Calculated properties

single Sb atom adsorbed at the B step edge (triangular microfacet) of Al(111) by RPBE (remark: not checked against measurements) => atomic adsorption energy at the ascending step edge, relative to the free atom (negative if bound) -2.990 eV
α-cristobalite SiO2(101) with 4.9 single silanols per nm², band of the O-H stretch of OH bonded to Hf (mixed with the O-H stretch of OH bonded to Hf and In; one mode per cell) at the reacting site after the step Hf-O-H* + InMe3 → Hf-O-InMe2* + CH4 (earlier: HfCl4 binds at O-H and loses Cl as HCl, then H2O replaces the grafted group's Cl with OH, releasing HCl (three times)), 1.6 nm² cell by rev-vdW-DF2 (remark: the product may have lower forms) => d_avg of the bonds involved in the stretching mode 0.969 Å
restructured fluorinated hexagonal-La2O3(0001) slab with F, after exchanging 2.5 O per nm² for 2 F each, 1.20 nm² slab cell by r2SCAN+rVV10 (remark: a rebuilt layer, which a real surface needn't reach) => shift of the vacuum level from the unmodified surface, relative to the potential deep in the slab 0.17 eV
baddeleyite-type hafnium oxide, Ca_Hf-W_Hf associate, charge -2, spin 1, about C1 symmetry, nucleus: Hf with 7 O at 1.97 to 2.30 Å, 3.39 Å from the atom with the most spin by DFT-HSE06 => Voronoi spin population of the atom 0.015 electrons, d contribution to the site's PAW-sphere spin magnetisation 0.014 electrons
Co substituting for Rh at the Σ3 (112)[1-10] symmetric tilt grain boundary in CsCl-type RhAl, one solute atom per 0.87 nm² by RPBE (remark: not checked against measurements) => change in ideal work of separation per segregant atom, Rice-Wang thermodynamic model, segregant at its most favourable site on either fracture surface (negative if embrittling) 0.04 eV
isolated Bi adatom at the A step of stepped Cu(111) (square microfacet) by transition-state theory on RPBE with r2SCAN+rVV10's prefactor (remark: the same calculation in r2SCAN+rVV10 missed its lab check on barriers; the prefactor is assumed, and may be tenfold off) => per-path rate constant for interlayer exchange down the step at 25 °C 1.3e+09 s⁻¹, per-path rate constant for interlayer exchange down the step at 100 °C 5e+09 s⁻¹, per-path rate constant for interlayer exchange down the step at 250 °C 2.4e+10 s⁻¹
amorphous In-Zn oxide (In:Zn = 5:1), In atom (bonded to 5 O; 3.58 Å from the defect) at interstitial H (charge +1; as a hydroxyl; nearest metals Zn at 2.4 Å, In at 2.6 Å, In at 2.7 Å, In at 3.0 Å and In at 3.1 Å) by DFT-r2SCAN (remark: not checked against measurements; a learned potential made the glass; without the cell's charged background, about 0.2 eV higher per unit of positive charge; with the core hole its sign may differ) => initial-state In 1s binding energy relative to the average for indium in the defect-free film -0.09 eV, initial-state chemical shift of the In 1s XPS binding energy from the same atom's defect-free value 0.23 eV
ordered Hf0.5Zr0.5O2 (space group No. 7), Sr_Hf-W_Hf associate, polar orthorhombic phase, Hf and Zr in alternate (001) planes, charge -2, spin 1, about C1 symmetry, nucleus: Hf with 7 O at 2.04 to 2.24 Å, 3.47 Å from the atom with the most spin by DD-PBE0 on HSE06 geometries => Voronoi spin population of the atom 0.004 electrons
4H-silicon carbide, Cl_C-Ga_Si associate, 4H polytype, charge -2, on the C site with 4 Si at 1.88 to 1.90 Å and the Si site with 4 C at 1.88 to 1.89 Å, atom: Cl with 3 Si at 2.13 to 2.60 Å and 1 Ga at 2.30 Å, part of the defect by HSE06 ΔSCF on r2SCAN geometries (remark: such values missed their lab check, which had only other elements) => Cl 2p BE shift referenced to the chlorine-on-carbon defect with charge +3 -3.24 eV
monoclinic zirconia, Cl_O-Sc_Zr associate, most stable configuration of each charge state by DFT-HSE06 (remark: not checked against measurements) => ΔV_rel (q = -1, EF = EV) 7.2 Å³, relaxation volume ΔV_rel of the -1 charge state, Fermi energy at the conduction band edge 7.8 Å³
O dangling bond (backed by one Si) near the interface of amorphous SiO2 on monolayer MoS2, in the amorphous SiO2, 0.8 Å away from interface 2 by TASK (remark: one site in one model; a metastable level in HSE06; includes a wider rearrangement of the stack; the same calculation in HSE06 missed its lab check) => ε(+1/0) − E_VBM (monolayer MoS2) 0.51 eV, ε(0/-1) − E_VBM (monolayer MoS2) 0.44 eV
rutile GeO2 (P42/mnm) with Sn at 6.25% of the Ge positions and a dopant density of 2.2 × 10²¹ /cm³, periodically doped with neutral impurities, r2SCAN cell parameters from before doping, excluding SOC by DFT-r2SCAN (remark: the same calculation in HSE06 missed its lab check) => calculated doping-induced band gap change between the host-like band edges 0.145 eV